Computed values

AM05 gives Ti4HfCN4 (R3m) (-1.5% biaxial strain in the (0001) plane) a calculated band gap of 0.00 eV.
GGA-PBEsol predicts that AlGaCO (No. 160) (at 10 GPa) (remark: without LO-TO splitting) has a highest optical phonon frequency at Γ of 739 cm^-1.
PBE+D3(BJ) predicts that Ti$_{5}$AlI$_{2}$ (No. 139) (-3% uniaxial strain along [001]) has a calculated band gap of 0.00 eV.
BLYP gives BaSr$_{2}$Cl$_{6}$ (No. 174) (-1.5% biaxial strain in the (0001) plane) a calculated min. direct gap of 4.899 eV.